According to r2SCAN+U, Ba1 La2 O5 V1 (Immm, #71) has a Ba 5p PDOS per atom integrated over occupied states of 5.9, a DOS-weighted average of E − E_VBM over occupied Ba 5p states of -14.24 eV, a La 5d PDOS per atom integrated over occupied states of 1.3, a DOS-weighted average of E − E_VBM over occupied La 5d states of -4.79 eV, a La 4f PDOS per atom integrated over occupied states of 0.2 and a DOS-weighted average of E − E_VBM over occupied La 4f states of -3.86 eV.

According to r²SCAN, Ca2 Cr1 Ge3 Pt4 (P-4m2, #115) has a Ge 4p PDOS per atom integrated over occupied states of 3.1 and a centroid of the occupied Ge 4p PDOS (EF = 0) of -3.93 eV.

According to r2SCAN+rVV10, Br1 Cl1 H1 Y1 (R3m, #160) has an Y 4d PDOS per atom integrated over occupied states of 1.8, a H 1s PDOS per atom integrated over occupied states of 1.2, a DOS-weighted average of E − E_VBM over occupied H 1s states of -2.10 eV, a Br 4p PDOS per atom integrated over occupied states of 5.3, a DOS-weighted average of E − E_VBM over occupied Br 4p states of -1.82 eV and a Cl 3p PDOS per atom integrated over occupied states of 5.4.

According to r²SCAN, Sr5(PO4)3(OH) (P63) has a H 1s PDOS per atom integrated over occupied states of 0.3, a DOS-weighted average of E − E_VBM over occupied H 1s states of -4.45 eV, a P 3p PDOS per atom integrated over occupied states of 1.0, a DOS-weighted average of E − E_VBM over occupied P 3p states of -4.48 eV, an O 2p PDOS per atom integrated over occupied states of 5.1 and a DOS-weighted average of E − E_VBM over occupied O 2p states of -2.11 eV.

According to r²SCAN, Au1 Cu3 Ga4 Sr2 (P-4m2, #115) has a Cu 3d PDOS per atom integrated over occupied states of 9.7, a centroid of the occupied Cu 3d PDOS (EF = 0) of -3.14 eV, an Au 5d PDOS per atom integrated over occupied states of 9.6, a centroid of the occupied Au 5d PDOS (EF = 0) of -5.14 eV, a Ga 4s PDOS per atom integrated over occupied states of 1.4 and a centroid of the occupied Ga 4s PDOS (EF = 0) of -6.17 eV.

At the r2SCAN+rVV10 level, C13H14BrCuN3O6 (P-1, #2) shows a C 2p PDOS per atom integrated over occupied states of 2.7, a DOS-weighted average of E − E_VBM over occupied C 2p states of -5.47 eV, an O 2p PDOS per atom integrated over occupied states of 4.7, a DOS-weighted average of E − E_VBM over occupied O 2p states of -4.24 eV, a Br 4p PDOS per atom integrated over occupied states of 5.0 and a DOS-weighted average of E − E_VBM over occupied Br 4p states of -2.68 eV.

According to r2SCAN+U, Cr1 Ni1 O6 Sb1 (P42nm, #102) has a Sb 5p PDOS per atom integrated over occupied states of 1.0, a DOS-weighted average of E − E_VBM over occupied Sb 5p states of -5.38 eV, an O 2p PDOS per atom integrated over occupied states of 4.9 and a DOS-weighted average of E − E_VBM over occupied O 2p states of -3.25 eV.

At the r²SCAN level, Ca1 H1 Sb1 Zn1 (P3m1, #156) shows a Zn 3d PDOS per atom integrated over occupied states of 10, a DOS-weighted average of E − E_VBM over occupied Zn 3d states of -7.63 eV, a Sb 5s PDOS per atom integrated over occupied states of 1.8, a DOS-weighted average of E − E_VBM over occupied Sb 5s states of -9.37 eV, a Sb 5p PDOS per atom integrated over occupied states of 4.8 and a DOS-weighted average of E − E_VBM over occupied Sb 5p states of -2.33 eV.

According to r²SCAN, Gd2Ta2O7Cl2 (C2/m) has an O 2p PDOS per atom integrated over occupied states of 4.9, a DOS-weighted average of E − E_VBM over occupied O 2p states of -2.25 eV, a Cl 3p PDOS per atom integrated over occupied states of 5.4 and a DOS-weighted average of E − E_VBM over occupied Cl 3p states of -1.42 eV.

At the r²SCAN level, Au1 La2 Sn1 (Amm2, #38) shows a La 5d PDOS per atom integrated over occupied states of 2.0, a centroid of the occupied La 5d PDOS (EF = 0) of -2.05 eV, a La 4f PDOS per atom integrated over occupied states of 0.1, a centroid of the occupied La 4f PDOS (EF = 0) of -1.58 eV, an Au 5d PDOS per atom integrated over occupied states of 9.5 and a centroid of the occupied Au 5d PDOS (EF = 0) of -4.86 eV.

According to r²SCAN, SrAu4In2Al (R-3m) has an Al 3p PDOS per atom integrated over occupied states of 2.3 and a centroid of the occupied Al 3p PDOS (EF = 0) of -4.63 eV.

According to r²SCAN, Al1 Au3 Ti1 (Pm-3m, #221) has a Ti 3d PDOS per atom integrated over occupied states of 2.9, a centroid of the occupied Ti 3d PDOS (EF = 0) of -1.93 eV, an Au 5d PDOS per atom integrated over occupied states of 9.6, a centroid of the occupied Au 5d PDOS (EF = 0) of -5.03 eV, an Al 3p PDOS per atom integrated over occupied states of 2.7 and a centroid of the occupied Al 3p PDOS (EF = 0) of -3.88 eV.

At the r2SCAN+U level, Am1 Ca2 La1 Mn4 O12 (Pm, #6) shows a La 5d PDOS per atom integrated over occupied states of 1.2, a centroid of the occupied La 5d PDOS (EF = 0) of -4.20 eV, a La 4f PDOS per atom integrated over occupied states of 0.2, a centroid of the occupied La 4f PDOS (EF = 0) of -3.15 eV, a Mn 3d PDOS per atom integrated over occupied states of 4.9 and a centroid of the occupied Mn 3d PDOS (EF = 0) of -4.60 eV.

At the r²SCAN level, Hf1 O1 Sc2 Zr1 (P4/mmm, #123) shows an O 2p PDOS per atom integrated over occupied states of 4.9 and a centroid of the occupied O 2p PDOS (EF = 0) of -6.27 eV.

At the r2SCAN+rVV10 level, Bi1 Sc1 Te4 Tl2 (P2/m, #10) shows a Tl 6s PDOS per atom integrated over occupied states of 1.9, a DOS-weighted average of E − E_VBM over occupied Tl 6s states of -5.51 eV, a Tl 6p PDOS per atom integrated over occupied states of 1.1, a Bi 6s PDOS per atom integrated over occupied states of 2.0, a DOS-weighted average of E − E_VBM over occupied Bi 6s states of -11.35 eV and a Bi 6p PDOS per atom integrated over occupied states of 2.5.

According to r²SCAN, Ag1 Ni1 Sb2 (P-3m1, #164) has a Sb 5p PDOS per atom integrated over occupied states of 3.5 and a centroid of the occupied Sb 5p PDOS (EF = 0) of -3.63 eV.